- baddeleyite-type hafnium dioxide, In–F defect pair (In_Hf–F_O), O site (3 × Hf, 2.04–2.14 Å), q = -2: r2SCAN meta-GGA Bader charge of Hf (mean over 2 atoms 2.2 Å from the defect's centre) 2.56 e, Bader charge of O (one atom 2.5 Å from the defect's centre) -1.26 e, Bader charge of O (mean over 2 atoms 2.7 Å from the defect's centre) -1.35 e, Bader charge of O (mean over 2 atoms 2.8 Å from the defect's centre) -1.31 e, Bader charge of O (one atom 2.9 Å from the defect's centre) -1.26 e, Bader charge of O (one atom 3.0 Å from the defect's centre) -1.32 e